Simulation summary

PET-OMat-S (machine-learned potential) run on Zr₄VN₄ [I4/m] finished: polycrystalline shear modulus in the Voigt-Reuss-Hill approximation = 90.24 GPa, modulus of elasticity (Hill average) = 230.8 GPa, second-order elastic constant C11 = 280.6 GPa, second-order elastic constant C12 = 139.0 GPa, second-order elastic constant C13 = 87.28 GPa, second-order elastic constant C33 = 380.3 GPa
PET-OMat-S (machine-learned potential) run on YCu2Ga2 [P4/nmm] finished: polycrystalline shear modulus in the Voigt-Reuss-Hill approximation = 33.87 GPa, modulus of elasticity (Hill average) = 90.41 GPa, second-order elastic constant C11 = 126.1 GPa, second-order elastic constant C12 = 64.29 GPa, second-order elastic constant C13 = 79.02 GPa, second-order elastic constant C33 = 125.9 GPa
PET-OMAD-S+D3(BJ) (machine-learned potential) run on Be₄CdTe₅ [I4̄m2] finished: polycrystalline shear modulus in the Voigt-Reuss-Hill approximation = 30.79 GPa, modulus of elasticity (Hill average) = 78.57 GPa, second-order elastic constant C11 = 103.5 GPa, second-order elastic constant C12 = 23.37 GPa, second-order elastic constant C13 = 44.69 GPa, second-order elastic constant C33 = 94.77 GPa
PET-OMat-S+D3(BJ) (machine-learned potential) run on Bi2SeSCl2 [Pmc21] finished: polycrystalline shear modulus in the Voigt-Reuss-Hill approximation = 9.67 GPa, modulus of elasticity (Hill average) = 25.49 GPa, frequency of the highest optical mode at Γ in the computed cell = 269.4 cm⁻¹, ν_VRH = 0.319
MACE-MPA-0 (machine-learned potential) run on Hg₃STe₂ [C2] finished: polycrystalline shear modulus in the Voigt-Reuss-Hill approximation = 8.52 GPa, modulus of elasticity (Hill average) = 21.65 GPa, ν_VRH = 0.270
SevenNet-0 (machine-learned potential) run on Mn₅Fe₂Ni₃ [Cmmm] finished: polycrystalline shear modulus in the Voigt-Reuss-Hill approximation = 49.30 GPa, modulus of elasticity (Hill average) = 131.7 GPa, ν_VRH = 0.335, longitudinal acoustic velocity (polycrystalline average) = 5.043 km s⁻¹, polycrystalline shear wave velocity = 2.511 km s⁻¹, Debye temperature Θ_D from the average sound velocity = 367.0 K
r2SCAN+D3(BJ) run on InSe [Cm] finished: polycrystalline shear modulus in the Voigt-Reuss-Hill approximation = 15.16 GPa, modulus of elasticity (Hill average) = 38.16 GPa, ν_VRH = 0.259
PET-OMAD-S (machine-learned potential) run on Nb₁₄PtSn [Cmmm] finished: polycrystalline shear modulus in the Voigt-Reuss-Hill approximation = 44.21 GPa, modulus of elasticity (Hill average) = 121.5 GPa, ν_VRH = 0.373
PET-OMAD-S (machine-learned potential) run on Ag₂Cu₃ [P4/mmm] finished: polycrystalline shear modulus in the Voigt-Reuss-Hill approximation = 37.34 GPa, modulus of elasticity (Hill average) = 102.5 GPa, second-order elastic constant C11 = 175.1 GPa, second-order elastic constant C12 = 100.3 GPa, second-order elastic constant C13 = 127.3 GPa, second-order elastic constant C33 = 142.8 GPa
PET-OMat-S (machine-learned potential) run on AuBi2Te [R-3m] finished: polycrystalline shear modulus in the Voigt-Reuss-Hill approximation = 15.96 GPa, modulus of elasticity (Hill average) = 43.59 GPa, second-order elastic constant C11 = 77.87 GPa, second-order elastic constant C12 = 43.12 GPa, second-order elastic constant C13 = 47.94 GPa, second-order elastic constant C33 = 57.85 GPa
MACE-MPA-0 (machine-learned potential) run on Pd₅NiGeSi₂ [Amm2] finished: polycrystalline shear modulus in the Voigt-Reuss-Hill approximation = 42.90 GPa, modulus of elasticity (Hill average) = 118.0 GPa, ν_VRH = 0.376, longitudinal acoustic velocity (polycrystalline average) = 4.820 km s⁻¹, polycrystalline shear wave velocity = 2.150 km s⁻¹, Debye temperature Θ_D from the average sound velocity = 297.5 K
MACE-MPA-0 (machine-learned potential) run on In₅As₃PSb [P1] finished: polycrystalline shear modulus in the Voigt-Reuss-Hill approximation = 20.41 GPa, modulus of elasticity (Hill average) = 54.04 GPa, frequency of the highest optical mode at Γ in the computed cell = 296.1 cm⁻¹, alloy formation enthalpy from the I4̄ parent compounds In₅As₄Sb and In₅P₄Sb = -2.642 meV/atom, ν_VRH = 0.324, Vickers hardness predicted by an empirical model = 3.082 GPa
CHGNet 0.3.0+D3(BJ) (machine-learned potential) run on Rb₂VF₂Cl₄ [C2/m] finished: polycrystalline shear modulus in the Voigt-Reuss-Hill approximation = 5.79 GPa, modulus of elasticity (Hill average) = 15.38 GPa, ν_VRH = 0.328, longitudinal acoustic velocity (polycrystalline average) = 2.753 km s⁻¹, polycrystalline shear wave velocity = 1.394 km s⁻¹, Debye temperature Θ_D from the average sound velocity = 159.4 K
PET-OMat-S (machine-learned potential) run on La2Fe2CSi2 [C2/m] finished: polycrystalline shear modulus in the Voigt-Reuss-Hill approximation = 57.57 GPa, modulus of elasticity (Hill average) = 144.5 GPa, ν_VRH = 0.255, longitudinal acoustic velocity (polycrystalline average) = 5.351 km s⁻¹, polycrystalline shear wave velocity = 3.068 km s⁻¹, Debye temperature Θ_D from the average sound velocity = 389.0 K
PET-OMAD-S (machine-learned potential) run on Y3PBi2 [P-3m1] finished: polycrystalline shear modulus in the Voigt-Reuss-Hill approximation = 37.17 GPa, modulus of elasticity (Hill average) = 94.23 GPa, second-order elastic constant C11 = 112.7 GPa, second-order elastic constant C12 = 34.16 GPa, second-order elastic constant C13 = 53.69 GPa, second-order elastic constant C33 = 99.80 GPa
PET-OMAD-S+D3(BJ) (machine-learned potential) run on AlSiS₃ [P3̄1m] finished: polycrystalline shear modulus in the Voigt-Reuss-Hill approximation = 27.06 GPa, modulus of elasticity (Hill average) = 67.40 GPa, second-order elastic constant C11 = 179.0 GPa, second-order elastic constant C12 = 49.75 GPa, second-order elastic constant C13 = -16.72 GPa, second-order elastic constant C33 = 73.40 GPa
SevenNet-l3i5 (machine-learned potential) run on Sc4Ir2CuAgAl8 [Cm] finished: polycrystalline shear modulus in the Voigt-Reuss-Hill approximation = 29.18 GPa, modulus of elasticity (Hill average) = 80.04 GPa, frequency of the highest optical mode at Γ in the computed cell = 329.2 cm⁻¹, alloy formation enthalpy from the Amm2 parent compounds Sc₂IrCuAl₄ and Sc₂IrAgAl₄ = -3.848 meV/atom, ν_VRH = 0.371, longitudinal acoustic velocity (polycrystalline average) = 4.993 km s⁻¹
PET-OMAD-S+D3(BJ) (machine-learned potential) run on ScBi₂SbTe₆ [Pm] finished: polycrystalline shear modulus in the Voigt-Reuss-Hill approximation = 26.44 GPa, modulus of elasticity (Hill average) = 66.13 GPa, ν_VRH = 0.250
PET-OMat-S (machine-learned potential) run on Nb₄IrRhAl₆ [P3̄m1] finished: polycrystalline shear modulus in the Voigt-Reuss-Hill approximation = 95.92 GPa, modulus of elasticity (Hill average) = 238.7 GPa, frequency of the highest optical mode at Γ in the computed cell = 506.2 cm⁻¹, alloy formation enthalpy from the P63/mmc parent compounds Nb₂IrAl₃ and Nb₂RhAl₃ = 0.604 meV/atom, ν_VRH = 0.244, longitudinal acoustic velocity (polycrystalline average) = 6.234 km s⁻¹
MACE-MPA-0 (machine-learned potential) run on PdRh₄Pt₃Ag₄ [Cm] finished: polycrystalline shear modulus in the Voigt-Reuss-Hill approximation = 59.96 GPa, modulus of elasticity (Hill average) = 160.2 GPa, frequency of the highest optical mode at Γ in the computed cell = 200.2 cm⁻¹, alloy formation enthalpy from the P2/m parent compounds RhPtAg and PdRhAg = -3.364 meV/atom, ν_VRH = 0.336, longitudinal acoustic velocity (polycrystalline average) = 4.242 km s⁻¹
PET-OMAD-S (machine-learned potential) run on Cu₄Zn₂Ge₂S₄Te₃Se [P1] finished: polycrystalline shear modulus in the Voigt-Reuss-Hill approximation = 28.19 GPa, modulus of elasticity (Hill average) = 74.15 GPa, frequency of the highest optical mode at Γ in the computed cell = 337.4 cm⁻¹, alloy formation enthalpy from the C2 parent compounds Cu₂ZnGeS₂Te₂ and Cu₂ZnGeS₂Se₂ = 5.742 meV/atom, ν_VRH = 0.315, longitudinal acoustic velocity (polycrystalline average) = 4.387 km s⁻¹
rigid-ion Morse (force field) run on Ba2Zr3O8 [C2/m] finished: polycrystalline shear modulus in the Voigt-Reuss-Hill approximation = 33.51 GPa, modulus of elasticity (Hill average) = 89.73 GPa, ν_VRH = 0.339, longitudinal acoustic velocity (polycrystalline average) = 5.216 km s⁻¹, polycrystalline shear wave velocity = 2.576 km s⁻¹, Debye temperature Θ_D from the average sound velocity = 334.1 K
SevenNet-0 (machine-learned potential) run on InGa₂AlO₆ [C2/c] finished: polycrystalline shear modulus in the Voigt-Reuss-Hill approximation = 65.57 GPa, modulus of elasticity (Hill average) = 172.6 GPa, ν_VRH = 0.316, longitudinal acoustic velocity (polycrystalline average) = 6.672 km s⁻¹, polycrystalline shear wave velocity = 3.461 km s⁻¹, Debye temperature Θ_D from the average sound velocity = 511.8 K
PET-OMAD-S (machine-learned potential) run on Ga₆Al₂As₇Sb [Cm] finished: polycrystalline shear modulus in the Voigt-Reuss-Hill approximation = 35.24 GPa, modulus of elasticity (Hill average) = 88.83 GPa, ν_VRH = 0.260, Vickers hardness predicted by an empirical model = 5.321 GPa, longitudinal acoustic velocity (polycrystalline average) = 4.687 km s⁻¹, polycrystalline shear wave velocity = 2.668 km s⁻¹
PET-MAD-S 1.6 (machine-learned potential) run on Fr₄K₂ICl₅ [P3̄m1] finished: polycrystalline shear modulus in the Voigt-Reuss-Hill approximation = 5.54 GPa, modulus of elasticity (Hill average) = 14.64 GPa, second-order elastic constant C11 = 20.27 GPa, second-order elastic constant C12 = 7.81 GPa, second-order elastic constant C13 = 11.05 GPa, second-order elastic constant C33 = 23.20 GPa
PET-MAD-S 1.6 (machine-learned potential) run on SrCu₃ [P6₃/mmc] finished: polycrystalline shear modulus in the Voigt-Reuss-Hill approximation = 28.11 GPa, modulus of elasticity (Hill average) = 72.89 GPa, second-order elastic constant C11 = 135.9 GPa, second-order elastic constant C12 = 56.44 GPa, second-order elastic constant C13 = 18.09 GPa, second-order elastic constant C33 = 98.01 GPa
rVV10 run on SnGeSe4 [C2/c] (remark: doubtful: it relaxed to a cell whose proportions differ from the given one's by over 8%) finished: polycrystalline shear modulus in the Voigt-Reuss-Hill approximation = 15.16 GPa, modulus of elasticity (Hill average) = 39.61 GPa, ν_VRH = 0.306
MACE-MPA-0 (machine-learned potential) run on Fe₅Si₂Ge [I4/mmm] finished: polycrystalline shear modulus in the Voigt-Reuss-Hill approximation = 107.4 GPa, modulus of elasticity (Hill average) = 277.3 GPa, frequency of the highest optical mode at Γ in the computed cell = 339.4 cm⁻¹, alloy formation enthalpy from the Im3̄m parent compounds Fe₅Si₃ and Fe₅Ge₃ = 17.77 meV/atom, ν_VRH = 0.291, longitudinal acoustic velocity (polycrystalline average) = 6.896 km s⁻¹
SevenNet-0 (machine-learned potential) run on K₂AgVCl₆ [P3̄m1] finished: polycrystalline shear modulus in the Voigt-Reuss-Hill approximation = 5.30 GPa, modulus of elasticity (Hill average) = 14.26 GPa, second-order elastic constant C11 = 26.03 GPa, second-order elastic constant C12 = 10.93 GPa, second-order elastic constant C13 = 8.57 GPa, second-order elastic constant C33 = 29.73 GPa
PBEsol run on LiNbO3-type ZnSnO₃ [R3c] finished: polycrystalline shear modulus in the Voigt-Reuss-Hill approximation = 76.53 GPa, modulus of elasticity (Hill average) = 201.5 GPa, second-order elastic constant C11 = 313.6 GPa, second-order elastic constant C12 = 150.3 GPa, second-order elastic constant C13 = 122.3 GPa, second-order elastic constant C33 = 249.5 GPa
r2SCAN run on MgAl₂SeS₃ [Cm] finished: polycrystalline shear modulus in the Voigt-Reuss-Hill approximation = 23.12 GPa, modulus of elasticity (Hill average) = 59.52 GPa, alloy formation enthalpy from the I4̄2m parent compounds MgAl₂Se₄ and MgAl₂S₄ = 3.978 meV/atom, ν_VRH = 0.287, longitudinal acoustic velocity (polycrystalline average) = 5.397 km s⁻¹, polycrystalline shear wave velocity = 2.950 km s⁻¹
r2SCAN+D3(BJ) run on Hf₂Te₃Se₃ [Pm] finished: polycrystalline shear modulus in the Voigt-Reuss-Hill approximation = 21.10 GPa, modulus of elasticity (Hill average) = 53.33 GPa, frequency of the highest optical mode at Γ in the computed cell = 231.3 cm⁻¹, alloy formation enthalpy from the P1̄ parent compounds HfTe₃ and HfSe₃ = 12.69 meV/atom, ν_VRH = 0.264